formula & system & theory & remark & result \\
\hline
hydrogenated amorphous silicon carbonitride (a-SiCN:H, 39 at.% H, Si36N22C28H54 cell) & reaction Si-N + NH3 → Si-NH2 + H-N of one molecule with one Si-N bond, attack on Si (linked to 3 N, 1 C) with N leaving (linked to 1 H, 2 Si, at 118° and 128° to the breaking bond), for one representative linkage of 1.72 Å & r²SCAN on r²SCAN+rVV10 geometries & the same calculation in r2SCAN+rVV10 missed its lab check on reaction energies; the glass is a bond-switching model; other bonds change too & reaction energy relative to the gas-phase molecule and the pristine glass (negative = exothermic) 0.98 eV \\
surface reaction CH3NH_ads → CH3_ads + NH_ads on tetragonal WSi2(112), Si termination & - & RPBE//rev-vdW-DF2 & not checked against measurements & reaction energy with each species adsorbed separately -0.61 eV \\